Simulation summary

formula, space group, theory, result
UAl3C3, P63/mmc, r2SCAN meta-GGA, interband part of Im ε(ω) at a photon energy of 0.5 eV 3.0; interband part of Im ε(ω) at a photon energy of 0.75 eV 8.5; interband part of Im ε(ω) at a photon energy of 1 eV 8.2; interband part of Im ε(ω) at a photon energy of 1.25 eV 5.3; interband part of Im ε(ω) at a photon energy of 1.5 eV 6.4; interband part of Im ε(ω) at a photon energy of 2 eV 8.1
SrCu3P2, C2/m, r2SCAN meta-GGA, interband part of Im ε(ω) at a photon energy of 3 eV 11; interband part of Im ε(ω) at a photon energy of 5 eV 8.5
Pd-Pt-Zn compound Pd4Pt3Zn2, C2/m, r2SCAN meta-GGA, interband part of Im ε(ω) at a photon energy of 3 eV 10; interband part of Im ε(ω) at a photon energy of 5 eV 5.3
zirconium palladium silicide ZrPd5Si, P4/mmm, r2SCAN meta-GGA, interband part of Im ε(ω) at a photon energy of 0.5 eV 8.8; interband part of Im ε(ω) at a photon energy of 0.75 eV 17; interband part of Im ε(ω) at a photon energy of 1 eV 23; interband part of Im ε(ω) at a photon energy of 1.25 eV 30; interband part of Im ε(ω) at a photon energy of 1.5 eV 27; interband part of Im ε(ω) at a photon energy of 2 eV 31
magnesium platinum silicide Mg2Pt3Si2, R3m, r2SCAN meta-GGA, interband part of Im ε(ω) at a photon energy of 3 eV 7.8; interband part of Im ε(ω) at a photon energy of 5 eV 7.0
hafnium titanium aluminum carbide Hf2TiAlC, P4/mmm, r2SCAN meta-GGA, interband part of Im ε(ω) at a photon energy of 3 eV 26; interband part of Im ε(ω) at a photon energy of 5 eV 8.2
Mg-Ir-In compound Mg3Ir2In, Cmmm, r2SCAN meta-GGA, interband part of Im ε(ω) at a photon energy of 0.5 eV 71; interband part of Im ε(ω) at a photon energy of 0.75 eV 56; interband part of Im ε(ω) at a photon energy of 1 eV 42; interband part of Im ε(ω) at a photon energy of 1.25 eV 28; interband part of Im ε(ω) at a photon energy of 1.5 eV 21; interband part of Im ε(ω) at a photon energy of 2 eV 14
Sc-Ga-Al compound Sc3Ga2Al, P4/mmm, r2SCAN meta-GGA, interband part of Im ε(ω) at a photon energy of 3 eV 15; interband part of Im ε(ω) at a photon energy of 5 eV 7.9
yttrium palladium gallium silicide Y3PdGa3Si2, P-62m, r2SCAN meta-GGA, interband part of Im ε(ω) at a photon energy of 3 eV 22; interband part of Im ε(ω) at a photon energy of 5 eV 8.8
CsNa2Te2, P21/m, r²SCAN+rVV10, interband part of Im ε(ω) at a photon energy of 0.5 eV 0.06; interband part of Im ε(ω) at a photon energy of 0.75 eV 0.08; interband part of Im ε(ω) at a photon energy of 1 eV 0.08; interband part of Im ε(ω) at a photon energy of 1.25 eV 0.09; interband part of Im ε(ω) at a photon energy of 1.5 eV 0.09; interband part of Im ε(ω) at a photon energy of 2 eV 0.20
Zr5Bi3N, P63/mcm, r2SCAN meta-GGA, interband part of Im ε(ω) at a photon energy of 0.5 eV 50; interband part of Im ε(ω) at a photon energy of 0.75 eV 44; interband part of Im ε(ω) at a photon energy of 1 eV 35; interband part of Im ε(ω) at a photon energy of 1.25 eV 34; interband part of Im ε(ω) at a photon energy of 1.5 eV 28; interband part of Im ε(ω) at a photon energy of 2 eV 21
Sc-Ag-Bi compound ScAgBi2, P4/nmm, r²SCAN+rVV10, interband part of Im ε(ω) at a photon energy of 3 eV 15; interband part of Im ε(ω) at a photon energy of 5 eV 7.9
lanthanum germanide La2Ge5, Cmmm, r2SCAN meta-GGA, interband part of Im ε(ω) at a photon energy of 0.5 eV 57; interband part of Im ε(ω) at a photon energy of 0.75 eV 52; interband part of Im ε(ω) at a photon energy of 1 eV 36; interband part of Im ε(ω) at a photon energy of 1.25 eV 32; interband part of Im ε(ω) at a photon energy of 1.5 eV 25; interband part of Im ε(ω) at a photon energy of 2 eV 19
palladium iridium selenide Pd2IrSe2, Ibam, r2SCAN meta-GGA, interband part of Im ε(ω) at a photon energy of 3 eV 13; interband part of Im ε(ω) at a photon energy of 5 eV 5.5
vanadium phosphide VP3, Imm2, r2SCAN meta-GGA, interband part of Im ε(ω) at a photon energy of 3 eV 27; interband part of Im ε(ω) at a photon energy of 5 eV 18
ruthenium gallium germanide Ru3Ga2Ge, Cmmm, r2SCAN meta-GGA, interband part of Im ε(ω) at a photon energy of 0.5 eV 36; interband part of Im ε(ω) at a photon energy of 0.75 eV 11; interband part of Im ε(ω) at a photon energy of 1 eV 4.9; interband part of Im ε(ω) at a photon energy of 1.25 eV 2.9; interband part of Im ε(ω) at a photon energy of 1.5 eV 2.7; interband part of Im ε(ω) at a photon energy of 2 eV 6.9